DFT results

Within HSE06, an O vacancy with added N near the interface of SiO2 on the polar faces of 4H-SiC (0.7 Å into the amorphous SiO2 from interface 2, the C face, (000-1), of 4H-SiC against SiO2) (remark: one site in one model) is found to have a net spin moment (charge state 0) of 1 μB, a length of the N atom's shortest bond, to C (charge state 0) of 1.407 Å, an intrinsic atomic orbital (IAO) charge of the N atom (charge state 0) of -0.60 e and a largest Hirshfeld spin of one atom, on N (charge state 0) of 0.56 μB.